First-principles data

Cu(NO₃)₂ (copper nitrate) (P2₁/c) by r2SCAN+U+rVV10 (remark: the magnetic order is undecided) -> maximum local magnetic moment 0.69 μ_B, saturation magnetization 0.12 T, energetic preference for ferromagnetism over the lowest-lying alternative ordering 0.0 meV per magnetic atom
Ba₃ScRuAsO₄ (P4/nmm) by r2SCAN+rVV10 -> bulk modulus B 93 GPa
Zr₂Ti₂N₃ (Cmmm) by DFT-r2SCAN -> shear modulus of elasticity 125 GPa, E-modulus 315 GPa
Ac₂Si₂Se₇ (P2₁/c) by DFT-HSE06 -> calculated band-gap energy 2.74 eV
BaPdCl4 (Cmc21), (110) surface by DFT-r2SCAN -> surface energy per unit area 0.11 J m-2
Mg₁₁CdZn₁₂O₂₄ (Pm) by r2SCAN+rVV10 -> m*_DOS,e 0.30 m₀, m*_DOS,h 6.93 m₀, minimum energy separation to the next conduction band for states near the CBM 2.22 eV, smallest principal value of the conduction-band effective mass tensor 0.30 m₀, effective electron mass m_n* in the direction of largest mass 0.31 m₀, magnitude of the exchange splitting of the conduction band edge 0.00 eV
Pt₅GeSb (P4/mmm) by DFT-r2SCAN -> shear modulus of elasticity 24 GPa, E-modulus 69 GPa
NdCuGe (P6₃/mmc) by DFT-r2SCAN -> shear modulus of elasticity 53 GPa, E-modulus 133 GPa
ThV₂₆ (Im-3m) by DFT-r2SCAN -> mass per unit volume 6.82 g/cm^3, cohesive energy 4.69 eV/atom, electronic density of states at the Fermi level N(E_F) 1.07 per eV per atom
Na16Ce9O25(O2) (Cm) by DFT-r2SCAN -> atomic volume 14.4 A^3/atom
CsNi₂B₂ (P2₁/c) by DFT-r2SCAN -> atomic volume 18.4 A^3/atom
Ti₁₅SiO₃₂ (P1) by r2SCAN+U -> bulk modulus B 198 GPa
MoO(OH) (I4/m) by r2SCAN+U -> net magnetic moment μ 0.00 Bohr magnetons per atom
W₃Sb₂O₁₂ (P-3m1) by DFT-r2SCAN -> formation energy per atom -2.01 eV/atom
Hf₃SnC₂Sb (R3m) by DFT-r2SCAN -> atomic volume 18.8 A^3/atom
YAgSb2 (P4/nmm) by DFT-r2SCAN -> atomic volume 24.6 A^3/atom